DFT results

the gas-phase dissociative ionization e⁻ + BH2Me → BH2⁺ + CH3 + 2 e⁻ was studied in r2SCAN-D4//ωB97X-D3(BJ) (remark: not checked against measurements), where its reaction threshold energy from thermochemistry at 0 K equals 12.75 eV.

the gas-phase dissociative ionization e⁻ + SiF3I → SiF3 + I⁺ + 2 e⁻ was studied in ωB97M-V//ωB97X-D3(BJ) (remark: not checked against measurements), where its reaction threshold energy from thermochemistry at 0 K equals 13.71 eV.

the gas-phase dissociative electron attachment e⁻ + Si(nBu)F2 → Si(nBu)F⁻ + F was studied in PBE0-D3(BJ)//ωB97X-D3(BJ) (remark: not checked against measurements), where its reaction threshold energy from thermochemistry at 0 K equals 4.66 eV.

the electron-induced dipolar dissociation of gaseous PO(OH)$_{2}$ into O⁻ and P(OH)$_{2}$⁺ was studied in B2GP-PLYP-D3(BJ)//ωB97X-D3(BJ) (remark: not checked against measurements), where its reaction threshold energy from thermochemistry at 0 K equals 11.09 eV.

Within B2GP-PLYP-D3(BJ)//ωB97X-D3(BJ), the gas-phase dissociative electron attachment e⁻ + SiPh(OMe)2 → SiPh(OMe) + OCH3⁻ (remark: not checked against measurements) is found to have a reaction threshold energy from thermochemistry at 0 K of 1.76 eV.

Within B2GP-PLYP-D3(BJ)//ωB97X-D3(BJ), the gas-phase dissociative electron attachment e⁻ + InH3(py) → InH2(py)⁻ (as loosely held pieces) + H (py: pyridine) (remark: not checked against measurements) is found to have a reaction threshold energy from thermochemistry at 0 K of 2.10 eV.

the gas-phase DI process e⁻ + MnH(CO)$_{5}$ → 2e⁻ + MnH(CO)$_{4}$⁺ + CO was studied in ωB97M-V//ωB97X-D3(BJ) (remark: not checked against measurements; far from the other functionals; a ground state's spin is unsure), where its reaction threshold energy from thermochemistry at 0 K equals 9.37 eV.

Zr(SiH$_{3}$)Cl$_{2}$⁻ formation by electron attachment to gas-phase Zr(SiH$_{3}$)Cl$_{3}$ with loss of a neutral chlorine atom was studied in r2SCAN-D4//ωB97X-D3(BJ) (remark: not checked against measurements), where its reaction threshold energy from thermochemistry at 0 K equals 3.36 eV.

Within B2GP-PLYP-D3(BJ)//ωB97X-D3(BJ), the gas-phase ion-pair formation e⁻ + SnCl3(OMe) → SnCl3⁻ + OCH3⁺ (rearranged) + e⁻ (remark: not checked against measurements) is found to have a reaction threshold energy from thermochemistry at 0 K of 6.12 eV.

Within r2SCAN-D4//ωB97X-D3(BJ), GeI⁻ formation by electron attachment to gas-phase GeClI with loss of a neutral chlorine atom (remark: not checked against measurements) is found to have a reaction threshold energy from thermochemistry at 0 K of 2.39 eV.

the fragmentation of gaseous TiH$_{3}$(SH) into TiH$_{3}$ and SH⁻ upon electron capture was studied in PBE0-D3(BJ)//ωB97X-D3(BJ) (remark: not checked against measurements), where its reaction threshold energy from thermochemistry at 0 K equals 1.01 eV.

the gas-phase dissociative electron attachment e⁻ + GaHBr → GaBr + H⁻ was studied in r2SCAN-D4//ωB97X-D3(BJ) (remark: not checked against measurements), where its reaction threshold energy from thermochemistry at 0 K equals 0.47 eV.

the gas-phase ion-pair formation e⁻ + Zn(OMe)2 → Zn(OMe)⁻ + OCH3⁺ (rearranged) + e⁻ was studied in PBE0-D3(BJ)//ωB97X-D3(BJ) (remark: not checked against measurements), where its reaction threshold energy from thermochemistry at 0 K equals 9.06 eV.

Within CCSD(T)//ωB97X-D3(BJ), the gas-phase dissociative ionization e⁻ + Mg(NHMe)2 → Mg(NHMe)⁺ + NHMe + 2 e⁻ (remark: not checked against measurements) is found to have a reaction threshold energy from thermochemistry at 0 K of 10.24 eV.

Within ωB97M-V//ωB97X-D3(BJ), the electron-induced dipolar dissociation of gaseous POI into I⁻ and PO⁺ (remark: not checked against measurements) is found to have a reaction threshold energy from thermochemistry at 0 K of 7.63 eV.

the gas-phase ion-pair formation e⁻ + ZnBr2 → ZnBr⁺ + Br⁻ + e⁻ was studied in CCSD(T)//ωB97X-D3(BJ) (remark: not checked against measurements), where its reaction threshold energy from thermochemistry at 0 K equals 9.28 eV.